Calculated properties

| Compound | Space group | System | Theory | Remark | Result |
|---|---|---|---|---|---|
| Si2CGe | P3m1, no. 156 | Ga replacing Si (Ga_Si) (4-fold site), 1 in 18 | PBEsol | - | lattice constant a 3.382 Å; lattice constant c 6.051 Å; change in volume per atom -0.634 % |
| Zn2SeTe | P3m1 | - | PBE | - | lattice constant a 4.212 Å; lattice constant c 6.916 Å; density 5.273 g/cm³; mean distance to the nearest neighbour 2.536 Å; shortest distance between two atoms 2.486 Å |
| FeCuIr4Se8 | F-43m, no. 216 | - | PBE | not the ground state | lattice constant a 10.45 Å |
| ScSbTe3 | - | free-standing 2D crystal | PBEsol | - | lattice constant a 4.167 Å; lattice constant b 7.220 Å; mean distance to the nearest neighbour 2.910 Å; height between the outermost atoms 7.050 Å; mean distance from Sc to its 6 nearest neighbours 2.924 Å |